Calculated properties

SrSc2In9 (P4/mmm) | DFT (r2SCAN) | permittivity at 633 nm (ε1): -19 | permittivity at 633 nm (ε2): 23